## Co2Pt2NiAl, (010) film, about 7 Å thick (on the ordered crystal's own axes), with Fe for the outermost Al
HSE06 results
theoretical energy gap: 0.00 eV

## Ca$_3$PdAl$_3$Ge$_2$ in P-62m
SG4 results
theoretical energy gap: 0.00 eV

## Hf$_{11}$ZrFe$_2$Ni$_2$ in Amm2
r2SCAN results
theoretical energy gap: 0.00 eV

## Hf$_2$PdCu$_2$ in P4/mbm
HSE06 results
theoretical energy gap: 0.00 eV

## (110) Fe$_2$Al surface in I4/mmm, d$_{slab}$ = 10.1 Å
r2SCAN results
theoretical energy gap: 0.00 eV

## K$_2$PuCl$_6$ in C2/m
HSE06 results
theoretical energy gap: 3.21 eV

## HfZrNbS$_6$ in P312, isolated sheet, 1 monolayer
PBEsol+DMFT results
theoretical energy gap: 0.00 eV

## Al$_3$B$_5$N$_5$P$_3$ in Cm, isolated sheet, 1 monolayer
rVV10 results
theoretical energy gap: 1.08 eV

## BaMnRhP2 in I-4m2, no. 119
HSE06 results
theoretical energy gap: 0.00 eV

## Al$_3$InPSb$_3$ in Pm
r2SCAN results
theoretical energy gap: 0.29 eV

## AgAl4InSe8 in P-42m
evGW0@r²SCAN results
theoretical energy gap: 2.11 eV

## La$_6$AgIn$_5$, (010)-oriented film, ~8 Å slab cut parallel to {110} of the cubic parent structure, with Sn occupying the outermost In sites
WC results
theoretical energy gap: 0.00 eV

## Ti4SnPN2 in P-6m2
HSE06 results
theoretical energy gap: 0.00 eV

## Cs2WBr6 in Fm-3m, (111) surface, 6.1 Å film
PBEsol results
theoretical energy gap: 0.00 eV

## zinc metasilicate in Ibam
PBEsol0 results
remark: doubtful: the cells may differ in a second way, such as a distortion that only some of them made, so their differences needn't come from the stated change
theoretical energy gap: 6.05 eV

## (010) Ba$_2$GeO$_2$Te$_2$ surface in P2$_1$/m, d$_{slab}$ = 9.6 Å
r2SCAN results
theoretical energy gap: 1.81 eV